Computed values

Within LDA, In4CuO7 (space group C2/m) (at 16 GPa) is found to have a N(E) within ~0.4 eV of E_F of 0.063 states/eV per atom.

GeSc2Se4 (space group Fd-3m) was studied in SevenNet-0 (machine-learned potential) (remark: without LO-TO splitting), where its highest Γ-point phonon frequency equals 214 1/cm.